DFT results

[DFT (r2SCAN)] La3Ta2N6 (space group I4/mmm): states at the Fermi level per eV per atom of its element (La 5d) = 0.20, states at the Fermi level per eV per atom of its element (La 4f) = 0.071, states at the Fermi level per eV per atom of its element (Ta 5d) = 0.30, states at the Fermi level per eV per atom of its element (N 2p) = 0.040